DFT-HSE06 run on O vacancy with added N near the amorphous Al2O3/amorphous In3GaZn2O8 interface, 2.6 Å from interface 1 on the amorphous In3GaZn2O8 side (remark: one site in one model; not checked against measurements) finished: binding energy (positive if bound) relative to a free N atom (charge +1 before and after) = 2.52 eV, binding energy (positive if bound) relative to a free N atom (charge 0 before and after) = 3.48 eV
binary-encounter-Bethe (BEB) theory on Hartree-Fock orbitals with an ωB97M-V threshold run on gaseous ZnCl(dmp), name: chloro(3-dimethylaminopropyl)zinc (remark: not checked against measurements) finished: total electron-impact ionization cross section at 70 eV = 20.5 Å², total electron-impact ionization cross section at 100 eV = 20.1 Å², total electron-impact ionization cross section at 200 eV = 16.4 Å², total electron-impact ionization cross section at 500 eV = 9.94 Å², total electron-impact ionization cross section at 1000 eV = 6.15 Å²
r²SCAN on HSE06 geometries run on InGaZnO4 in #10, pair made of silicon replacing gallium and a gallium monovacancy, row-ordered Ga/Zn, q = -1, S = 1/2, approximately C1 symmetry (remark: this charge is never the stable one) finished: net spin on all the Ga atoms = -0.01 electrons, net spin on all the In atoms = 0.00 electrons, net spin on all the O atoms = 0.95 electrons, net spin on all the Si atoms = 0.00 electrons, net spin on all the Zn atoms = 0.06 electrons
ωB97M-V//r²SCAN+rVV10 run on AlCl3 on α-cristobalite SiO2(101) with 4.9 NH2/nm², molecularly adsorbed at 0.61 per nm² (remark: not checked against measurements; the surface is metastable, as it has a lower form) finished: adsorption energy (against half a free Al2Cl6 molecule) = -1.62 eV
PBEsol on r²SCAN+rVV10 geometries run on freestanding (010)-oriented brookite (Pbca) TiO2 film 4 cation layers thick, indices based on a 9.2 × 5.4 × 5.1 Å unit cell, bare surfaces (remark: not checked against measurements; these methods wrongly put other TiO2 phases below rutile) finished: energy relative to the bulk rutile (P42/mnm) phase = 302.5 meV per cation, energy of the crystal that it was cut from relative to the bulk rutile (P42/mnm) phase = -41.9 meV per cation
PBEsol on HSE06 geometries run on bixbyite In2O3, magnesium replacing indium, charge +1, spin 1, on the In site with 6 O at a mean 2.19 Å, about C1 symmetry, nucleus: In with 5 O at 2.09 to 2.20 Å, 3.7 Å from the atom with the most spin (remark: a lower, rearranged state exists) finished: quadrupole coupling eQVzz/h of ¹¹⁵In = -111 MHz, net spin on the atom (in its Voronoi cell) = 0.000 electrons
rev-vdW-DF2 run on the reaction ZnCl* + H* → Zn* + HCl* on Ir(111) (remark: this method missed its lab check; no saddle was found on the path) finished: energy of the proposed path's top above the separately adsorbed reactants = 1.37 eV
harmonic transition-state theory on RPBE//rev-vdW-DF2 run on MoO(CH3)Cl2* + H* → MoOCl2* + CH4* on Mo(110) (remark: a lower path, on which other bonds change too, may exist; the barrier may be far too high, as the path may not begin at the reactant's lowest pose; further bonds break past the saddle) finished: log10 of the backward rate constant in s⁻¹ (300 °C, per site at unit coverages) = -4.4
ωB97M(2)//PBE0-D3(BJ) run on gas-phase reaction CH2CHCHO → CH2CHCO + H finished: reaction enthalpy at 298 K = 374.4 kJ/mol
optB88-vdW//rev-vdW-DF2 run on loss of one Cl atom from adsorbed AlH(CH3)Cl to the surface, forming AlH(CH3)* and Cl*, on Al-terminated Al3Ti(110) (remark: the same calculation in rev-vdW-DF2 missed its lab check; the top lies below the separated reactants or products) finished: activation barrier from the adsorbed reactant = 0.22 eV, energy of the transition state relative to the gas-phase reactant = -1.53 eV
HSE06 ΔSCF on r²SCAN geometries run on Si, pair made of carbon on a lattice site and sulfur on a lattice site, charge 0, atom: Si with 1 S at 2.31 Å and 3 Si at 2.33 to 2.37 Å, 2.3 Å from the defect (remark: such values missed their lab check; one k-point can split like atoms by about 0.3 eV; the frozen core may make Si's shifts 10 to 20% too large) finished: core-level Si 2p binding-energy shift (relative to the perfect crystal) = 0.93 eV
ωB97M-V//ωB97X-D3(BJ) run on SiF(NH2)3⁺ → F⁺ + Si(NH2)3 in the gas phase (remark: not checked against measurements) finished: dissociation energy at 0 K = 15.48 eV
PBEsol on rescaled r²SCAN geometries run on additional F atom in a-W2N, one simulated sample, most stable site, local environment of W at 2.15, 2.19 and 2.37 Å, neglecting zero-point motion (remark: not checked against measurements; the glass itself settled at a site, which makes this unsure; a learned potential made the glass) finished: solution energy at the most stable site (per atom, from F2 gas) = -2.74 eV
r²SCAN+rVV10 run on bare Ru(0001) surface, band of the Ru-S stretch of S bonded to C and three Ru (the lower in wavenumber of 2 such; one mode per cell) at the reacting site after the step EtSH → SEt* + H* (EtSH dissociates at a bond to H), slab model with a cell area of 1.0 nm² (remark: the product may have lower forms) finished: mean length of the stretching bonds = 2.285 Å, Cartesian force constant between the bond's two atoms (along the bond) = 8.2 eV/Å², share of the named motion in the band = 73 %
transition-state theory on ωB97M-V//r²SCAN+rVV10 run on a-Al2O3 slab with 7.2 surface OH per nm², reaction [C2H3O2]* + Ru(EtCp)2 → EtCp* + [C2H3O2]Ru(EtCp)* (Ru(EtCp)2 = bis(ethylcyclopentadienyl)ruthenium) at a full inhibitor layer of acetic acid (bound by AcOH + OH* → C2H3O2* + H2O; 5.4 per nm²), less one molecule per cell,, lateral cell area 1.11 nm², under 10 Pa of gas (remark: not checked against measurements; from a constrained structure, not a true saddle; one patch of a glass that a learned potential made; the reference layer relaxed to a lower form; the slab has a lower form; with estimated vibrations) finished: log10 of the rate constant of the reaction from the adsorbed state in s⁻¹ (250 °C) = -30.9
HSE06 on r²SCAN geometries run on amorphous In-Ga-Zn-O (In:Ga:Zn = 2:1:2), Zn atom (bonded to 4 O; 2.72 Å from the defect) at interstitial H (charge -1; as a hydroxyl; nearest metals In at 2.6 Å, In at 2.6 Å, Zn at 2.7 Å, Zn at 2.8 Å and Zn at 3.0 Å) (remark: such values missed their lab check; a learned potential made the glass; it may ionize in a larger cell; metals trap two of the electrons, and in HSE06 such forms are almost never as stable as charge +1; includes a lasting rearrangement of the glass) finished: quadrupole coupling C_Q of ⁶⁷Zn = -24.9 MHz
transition-state theory on r²SCAN+rVV10 run on bare TiN(100), MoOF4 adsorbed on a full inhibitor layer of bis(dimethylamino)dimethylsilane (bound by SiMe2(NMe2)2 → SiC4H12N* + C2H6N*; 1.1 per nm²), less one molecule per cell,, 1.78 nm² cell, gas at 10 Pa (remark: not checked against measurements; its electronic state is in doubt; with estimated vibrations) finished: log10 of the equilibrium fractional coverage by the intact molecule, ignoring reactions (400 °C) = 0.0
scalar-relativistic MP2 run on an isolated pair of neutral N and O atoms, lowest electronic state found, head-on collision, by centre-of-mass energy (remark: not checked against measurements) finished: distance of closest approach (at 1000 eV) = 0.2326 Å, distance of closest approach (at 3000 eV) = 0.1281 Å
RPBE run on diffusion of the Si self-interstitial along the (114)[1-10] symmetric tilt grain boundary in C11b WSi2 (remark: not checked against measurements) finished: migration barrier (along [1-10]) = 0.23 eV
DFT-r2SCAN run on fcc Rh Σ3(112)[1-10] symmetrical tilt grain boundary with Ta solute, most stable site, solute coverage of 1 atom per 0.71 nm² finished: shortest Ta-Rh distance from the solute = 2.66 Å, Bader charge of the Ta solute = 1.62 e, Voronoi volume of the Ta solute = 13.8 Å³
HISS run on monoclinic HfO2, interstitial fluorine atom, N↑ − N↓ equivalent to 1 μB at q = 0 and 0 μB at q = -1, higher-lying local minimum at q = -1 (remark: such values missed their lab check) finished: relaxation energy (charge 0, from the geometry of charge -1) = 1.71 eV, Huang Rhys factor (charge 0, from the geometry of charge -1) = 57, effective phonon energy (charge 0, along the 0/-1 configuration coordinate) = 26 meV, relaxation energy (charge -1, from the geometry of charge 0) = 1.99 eV, Huang Rhys factor (charge -1, from the geometry of charge 0) = 62, effective phonon energy (charge -1, along the 0/-1 configuration coordinate) = 29 meV
HSE06 on r²SCAN geometries run on gallium zinc oxide (amorphous, 2 Ga per 1 Zn), O atom (neighbours Ga at 1.90 Å (which has 4 O), Ga at 1.91 Å (3 O), Ga at 1.94 Å (4 O); 2.68 Å from the defect) at an O vacancy holding one H (charge 0; as H on metal; the missing O was bonded to 2 Ga and 1 Zn; nearest metals Zn at 1.9 Å, Ga at 2.0 Å, Ga at 2.5 Å, Ga at 2.7 Å and Ga at 3.2 Å) (remark: not checked against measurements; a learned potential made the glass; this form is never the stable one in HSE06) finished: isotropic ¹⁷O hyperfine coupling = -71.0 MHz, principal ¹⁷O hyperfine value (smallest in size) = -57.0 MHz, principal ¹⁷O hyperfine value (middle in size) = -57.0 MHz, principal ¹⁷O hyperfine value (largest in size) = -100 MHz
r²SCAN+rVV10 run on AlN in non-crystalline form, reaction Al-N + HCl → Al-Cl + H-N of one molecule with one Al-N bond, at one 1.92 Å bond picked as typical, with the attacked Al bonded to 4 N, and the leaving N to 4 Al at angles of 102°, 106° and 124° to the bond, in the product (remark: a learned potential made the glass; other bonds change too; the molecule falls apart with no barrier) finished: distance from the attacked Al to the leaving N = 2.78 Å, distance from the attacked Al to the molecule's Cl = 2.22 Å, distance from the molecule's Cl to the transferred H = 2.61 Å, distance from the leaving N to the transferred H = 1.01 Å
r²SCAN+rVV10 run on a free-standing (101) film of 12 cation layers cut from polar orthorhombic (Pca21) ZrO2, polar axis c, with 3 H2O taken up on each face and 1 × (H⁺ taken off on the positive face and H⁺ added on the negative face) per 37 Å² cell (remark: not checked against measurements; rough, as the bare film leaves this phase) finished: energy change from the bare film (per cell, taking up H2O, negative if favorable) = -10.142 eV